DFT results

Li2Al2P2IBr (space group P3m1), 1 + 1 superlattice by PBE => calculated electronic band gap 0.00 eV
Al2CuCo (space group P4/mmm, tetragonal) by PW91 => calculated electronic band gap 0.00 eV
Au3Ag3Li2 (space group P-6m2, hexagonal), (1+1) SL by RPBE => calculated electronic band gap 0.00 eV
NiIrRu2 (space group I4/mmm, tetragonal) by LDA => calculated electronic band gap 0.00 eV
B4AsPSb2 (space group R3m, rhombohedral), (1+1) SL by HSE06 => calculated electronic band gap 1.11 eV
ordered Hf0.5Zr0.5O2 (space group Pc, monoclinic) by HSE06 => calculated electronic band gap 5.37 eV
Ba2F2BrCl (space group P21/m), 2 + 2 superlattice by HSE06@PBE => calculated electronic band gap 6.19 eV
SnSb2Te4, 2D sheet, bilayer, 0° twist, Te over deeper-lying Te by HSE06@PBE => calculated electronic band gap 0.54 eV